Calculated properties

According to HSE06 on r²SCAN geometries, an O atom (bonded to 1 In, 1 Ga and 1 Zn; 3.73 Å from the defect) at interstitial H (charge +1; as a hydroxyl; nearest metals Zn at 2.5 Å, Zn at 2.6 Å, Ga at 3.3 Å, Zn at 3.4 Å and In at 3.4 Å) in low-density amorphous InGaZnO4 (5.24 g/cm³) (remark: such values missed their lab check; a learned potential made the glass; includes a lasting rearrangement of the glass) has a quadrupole coupling C_Q of ¹⁷O of 5.58 MHz.

At the G0W0@ωB97X-D3(BJ)//ωB97X-D3(BJ) level, gaseous GaMe2(hfac) (name: (hexafluoroacetylacetonato)dimethylgallium) (remark: not checked against measurements) shows a binding energy of occupied level 8 (counted from the highest, with levels of like energy grouped) of 15.2 eV, a binding energy of occupied level 9 (counted from the highest, with levels of like energy grouped) of 15.6 eV, a binding energy of occupied level 10 (counted from the highest, with levels of like energy grouped) of 15.7 eV, a binding energy of occupied level 11 (counted from the highest, with levels of like energy grouped) of 16.2 eV, a binding energy of occupied level 12 (counted from the highest, with levels of like energy grouped) of 16.3 eV and a binding energy of occupied level 13 (counted from the highest, with levels of like energy grouped) of 17.1 eV.

At the r²SCAN+rVV10 level, (Zn, Hf) co-doped layered hexagonal AlN with 16.7% Zn and 16.7% Hf on the cation sites, layers held flat (epitaxial constraint: wurtzite-phase (0001), biaxial strain -3%, single quasirandom configuration, Al32Zn8Hf8N48) (remark: not checked against measurements) shows an energy relative to the wurtzite film of 522.1 meV per formula unit.

According to rev-vdW-DF2, bond scission in SiF3CH3* to give CH3* and SiF3* on ZrSi2(021) with Si termination (axis convention c < a < b) (remark: this method missed its lab check) has an activation barrier from the adsorbed reactant of 1.46 eV and an energy of the transition state relative to the gas-phase reactant of 1.17 eV.